Computed values

Task: estimate the HISS result for a film, in (0001) orientation, of Mn3Fe (about 12 Å thick ({0001} on the underlying hexagonal axes), with Co for the outermost Fe).
Answer: calculated VBM–CBM gap 0.00 eV

Task: estimate the r2SCAN+rVV10 result for a neutral v_{Te} center in CoTeBr in Cm, monoclinic (36-atom cell) (remark: doubtful).
Answer: calculated largest energy gap near the Fermi level 0.340 eV and calculated gap between the highest occupied and lowest unoccupied levels 0.249 eV